Computed values

Q: What does HSE06 on r²SCAN geometries give for an In atom (bonded to 5 O and 1 H; to 5 O without the defect; 1.94 Å from the defect) at an O vacancy holding one H (charge +1; as H on metal; the missing O was bonded to 1 In, 1 Ga and 1 Zn; nearest metals Zn at 1.8 Å, In at 2.0 Å, Ga at 2.8 Å, Zn at 3.0 Å and Zn at 3.3 Å) in amorphous InGaZnO4 of low density (5.24 g/cm³) (remark: such values missed their lab check, which had only other elements; a learned potential made the glass; the structure isn't a minimum in HSE06)?
A: The ¹¹⁵In quadrupolar coupling constant C_Q is -194 MHz.